Calculated properties

Compound & Space group & Case & Method & Remark & Intragrain lattice thermal conductivity along a for a grain size of 100 nm [W/mK] & Intragrain lattice thermal conductivity along b for a grain size of 100 nm [W/mK] & Lattice thermal conductivity κ_L of an individual 100 nm crystallite along the c axis [W/mK] \\
\hline
MgNiO2 & P4/mmm & at 600 K & r2SCAN+U & - & 12 & 12 & 8.8 \\
ordered Sc2Se0.5S2.5 & C2/m & at 300 K & r²SCAN & - & 2.9 & 6.2 & 1.9 \\
MnSbSe4 & C2/m & at 300 K & r2SCAN+rVV10 & metallic, and in good metals electrons carry most of the heat; the lattice part leaves out scattering by electrons, so may be too high & 0.76 & 7.4 & 5.6 \\
Ba3Ga(BO3)3 & R-3 & at 300 K & r²SCAN & - & 1.8 & 1.8 & 2.5 \\